Calculated properties

* amorphous CaMgSi2O6, reaction Ca-O + HF → Ca-F + H-O of one molecule with one Ca-O bond, at one 2.26 Å bond picked as typical, with the attacked Ca bonded to 6 O, and the leaving O to 1 Si and 3 Ca at angles of 90°, 117° and 127° to the bond, in the product: r2SCAN+rVV10 (remark: a learned potential made the glass; other bonds change too; the molecule falls apart with no barrier; the attacked bond doesn't fully break) d(Ca–O) between the attacked and leaving atoms 2.43 Å, Ca–F distance (attacked atom to the molecule's F) 2.56 Å, distance d(F–H) between the molecule's F and the H being transferred 1.35 Å, r(leaving O···transferred H) 1.03 Å